compound, case, theory, remark, vacuum level (VL) offset of the +P face with respect to the −P face [eV]
"free-standing HfO2 slab (parent phase: polar orthorhombic Pca21, orientation: (011), cation layers: 8)", "c as the polar axis, biaxial strain of +1.5%, no adsorbates", HSE06 on r2SCAN+rVV10 geometries, not checked against measurements; it may have no barrier to the lower form; only metastable, -1.83
"free-standing ZrO2 slab (parent phase: polar orthorhombic Pca21, orientation: (011), cation layers: 8)", "polar axis [001], coverage of 3 H2O per 38 Å² on each face, with 1 H⁺ per 38 Å² shifted from the positive face to the negative face", r2SCAN on r2SCAN+rVV10 geometries, not checked against measurements; some molecules are loosely bound and turn easily; sensitive to the arrangement of H, -0.22
"free-standing Hf0.5Zr0.5O2 slab (parent phase: polar orthorhombic Pca21, orientation: (101), cation layers: 8)", "polarization along c, alternating Hf and Zr planes, 1 O per 37 Å² cell on each surface replaced by 2 F each", LDA on r2SCAN+rVV10 geometries, not checked against measurements; it may have no barrier to the lower form; only metastable, -1.69